amorphous oxide of In and Ga in the atomic ratio 1:5, O atom (bonded to 1 In and 2 Ga; 2.65 Å from the defect) (the lower in shift of 2 such) at interstitial H (charge -1; as H on metal; nearest metals Ga at 1.6 Å, In at 2.0 Å, In at 3.3 Å, Ga at 3.4 Å and Ga at 3.5 Å) by DFT (r2SCAN) (remark: not checked against measurements; a learned potential made the glass; usually not the lowest form at this charge; without the cell's charged background, about 0.2 eV higher per unit of positive charge; with the core hole its sign may differ) => initial-state O 1s binding-energy shift (relative to its element's mean in the defect-free film) -0.70 eV, initial-state O 1s binding-energy shift (relative to the same atom without the defect) -0.11 eV
MgO, pair made of a magnesium vacancy defect and a titanium substitutional on magnesium (Vac_Mg–Ti_Mg), charge +2, spin 1, about C2v symmetry, nucleus: Mg with 6 O at 2.06 to 2.13 Å, 2.13 Å from the atom with the most spin by hybrid DFT (HSE06) (remark: HSE06, which gave the structure, may spread the hole too far; the isotropic part lacks core polarization) => principal ²⁵Mg hyperfine value (smallest in size) 1.64 MHz, principal ²⁵Mg hyperfine value (middle in size) 1.70 MHz, principal ²⁵Mg hyperfine value (largest in size) 1.98 MHz